DFT results

formula & space group & case & functional & remark & result \\
\hline
quartz-type GeO$_{2}$ & - & oxygen-site vacancy neighboring a substitutional aluminum impurity at the germanium site (V$_\text{O}$–Al$_\text{Ge}$), most favourable atomic arrangement for each defect charge & DD-r²SCAN & the supercell may bias an open shell's anisotropy; not checked against measurements & slope of the defect formation energy versus biaxial strain in the (001) plane (tensile positive) for charge state 0 -16 meV/%; lowest slope of formation energy vs. tensile strain among defect orientations, uniaxial stress along [100], charge 0 -40 meV/%; strain sensitivity of the defect formation energy under [100] uniaxial tensile stress, signed maximum over orientations (q = 0) 28 meV/% \\
monoclinic HfO$_{2}$ & P2$_{1}$/c, #14 & oxygen-site vacancy neighboring a substitutional lanthanum impurity at the hafnium site (V$_\text{O}$–La$_\text{Hf}$), most favourable atomic arrangement for each defect charge & DD-r²SCAN & the supercell may bias an open shell's anisotropy; not checked against measurements & slope of the defect formation energy versus biaxial strain in the (001) plane (tensile positive) for charge state 0 -158 meV/%; formation energy change per unit tensile strain under [100] uniaxial stress, defect charge 0 -43 meV/% \\
bixbyite Y$_{2}$O$_{3}$ & - & oxygen self-interstitial neighboring a substitutional hafnium impurity at the yttrium site (O$_\text{i}$–Hf$_\text{Y}$), most favourable atomic arrangement for each defect charge & r2SCAN & the supercell may bias an open shell's anisotropy; unreliable, as a carrier is only weakly bound; not checked against measurements & biaxial strain coefficient of the defect formation energy ((001) plane, tensile positive), lowest value over all orientations, charge state -2, Fermi energy at the valence-band edge -34 meV/%; largest (most positive) strain derivative of the formation energy among defect orientations, (001) biaxial tension, charge state -2, Fermi level at the valence band maximum -31 meV/%; strain derivative of the defect formation energy for uniaxial stress along [110] (tensile strain positive), charge state -2, E$_{F}$ at the VBM, minimum over defect orientations -31 meV/%; max. dE_f/dε over orientations (uniaxial stress ∥ [110], tensile ε > 0, q = -2, E$_{F}$ = E$_{VBM}$) 3 meV/% \\
hexagonal La$_{2}$O$_{3}$ & - & substitutional hafnium impurity at the lanthanum site neighboring a substitutional fluorine impurity at the oxygen site (Hf$_\text{La}$–F$_\text{O}$), most favourable atomic arrangement for each defect charge & DD-r²SCAN & the supercell may bias an open shell's anisotropy; unreliable, as a carrier is only weakly bound; not checked against measurements & strain derivative of the defect formation energy, dE_f/dε, for biaxial tension in the (001) plane, q = +1, E$_{F}$ at the VBM 52 meV/%; strain derivative of the defect formation energy for uniaxial stress along [100] (tensile strain positive), charge state +1, E$_{F}$ at the VBM, minimum over defect orientations -47 meV/%; max. dE_f/dε over orientations (uniaxial stress ∥ [100], tensile ε > 0, q = +1, E$_{F}$ = E$_{VBM}$) 45 meV/% \\